Calculated properties

compound  case  theory  Bader charge of Zr (ground state) [e]  Bader charge of Zr (with the core hole, counting its charge) [e]  range of the initial-state Zr 3d5/2 shifts over the like atoms (highest less lowest) [eV]
clean m-ZrO₂(1̄11)  surface Zr atom (bonded to 6 O, and to Cl of the adsorbate; 1.1 Å below the adsorbate-free surface's top heavy atom; one of 2 alike) beside intact adsorbed TaCl5, adsorption density 0.75 nm⁻²  r²SCAN on r²SCAN+rVV10 geometries  2.65  2.68  0.14